Calculated properties

Q: What does r2SCAN give for a Ga atom (bonded to 4 O; 3.58 Å from the defect) at interstitial H (charge -1; as H on metal; nearest metals In at 1.8 Å, In at 2.3 Å, Ga at 3.2 Å, Zn at 3.5 Å and Ga at 3.5 Å) in underdense amorphous InGaZnO4 of density 5.53 g/cm³ (remark: not checked against measurements; a learned potential made the glass; usually not the lowest form at this charge; without the cell's charged background, about 0.2 eV higher per unit of positive charge; with the core hole its sign may differ)?
A: The initial-state ΔBE(Ga 1s) vs. the Ga mean in the defect-free film is -0.06 eV and the initial-state chemical shift of the Ga 1s XPS binding energy from the same atom's defect-free value is -0.17 eV.

Task: estimate the r2SCAN result for a Ga atom (neighbours O at 1.87, 2.00, 2.05 and 2.06 Å; H at 1.52 Å; nearest metal Ga at 3.03 Å; 1.52 Å from the defect) at an O vacancy holding one H (charge -1; as H on metal; the missing O was bonded to 3 Ga; nearest metals Ga at 1.1 Å, Ga at 1.6 Å, Ga at 2.5 Å, Ga at 3.1 Å and Ga at 3.4 Å) in amorphous Ga2O3 (remark: not checked against measurements; a learned potential made the glass; metals trap two of the electrons, and in HSE06 such forms are almost never as stable as charge +1; without the cell's charged background, about 0.2 eV higher per unit of positive charge; with the core hole its sign may differ).
Answer: initial-state ΔBE(Ga 1s) vs. the Ga mean in the defect-free film -0.37 eV and initial-state chemical shift of the Ga 1s XPS binding energy from the same atom's defect-free value -0.56 eV

Task: estimate the r2SCAN result for a Ga atom (bonded to 4 O; 2.21 Å from the defect) at interstitial H (charge -1; as H on metal; nearest metals Ga at 1.7 Å, Ga at 2.2 Å, In at 2.3 Å, In at 2.9 Å and Ga at 3.1 Å) in amorphous ternary oxide containing indium and gallium in a mole ratio of 1 to 1 (remark: not checked against measurements; a learned potential made the glass; usually not the lowest form at this charge; includes a lasting rearrangement of the glass; without the cell's charged background, about 0.2 eV higher per unit of positive charge; with the core hole its sign may differ).
Answer: initial-state ΔBE(Ga 1s) vs. the Ga mean in the defect-free film -0.13 eV and initial-state chemical shift of the Ga 1s XPS binding energy from the same atom's defect-free value 0.05 eV

Task: estimate the r2SCAN result for a Ga atom (bonded to 4 O; 3.96 Å from the defect) at an O vacancy (charge +2; the missing O was bonded to 2 In, 1 Ga and 1 Zn; nearest metals Ga at 2.1 Å, In at 2.4 Å, In at 2.5 Å, Zn at 2.7 Å and In at 3.0 Å) in amorphous indium gallium zinc oxide with an atomic ratio of In:Ga:Zn = 4:2:3 (remark: not checked against measurements; a learned potential made the glass; without the cell's charged background, about 0.2 eV higher per unit of positive charge; with the core hole its sign may differ).
Answer: initial-state ΔBE(Ga 1s) vs. the Ga mean in the defect-free film 0.11 eV and initial-state chemical shift of the Ga 1s XPS binding energy from the same atom's defect-free value 0.17 eV